Computed values

| crystal | symmetry | case | theory | result |
|---|---|---|---|---|
| Tl2As2TiS6 | P-3 | - | PBE | E_form -0.54 eV per atom |
| ordered InTe0.25Se0.5S0.25 | Fmm2 | - | PET-OMAD-S (machine-learned potential) | E_form -0.37 eV per atom |
| WVSSe3 | - | two-dimensional crystal | PBEsol | density of states within about 0.2 eV of the Fermi energy 0.658 states/eV per atom |
| BaSnHf2O6 | I-42m | - | SevenNet-0 (machine-learned potential) | average volume per atom 14.4 Å³ per atom |